First-principles data

hexagonal CaOSZn (P63mc), uniaxial strain ε = -1.5% along [11-20] / SCAN+rVV10 / V/N: 17.0 Å³/atom
tetragonal IrPdPt2 (P4/mmm) / r²SCAN+rVV10 / D(E) averaged from about 0.2 eV below to about 0.2 eV above E_F: 1.592 states/eV per atom / mean Fermi speed: 3.108 10⁵ m/s